ordered Ba0.5Sr0.5Hf0.5Ti0.5O3 (Pmmm) by PBEsol => energy relative to the P42/mmc order -1.886 meV/atom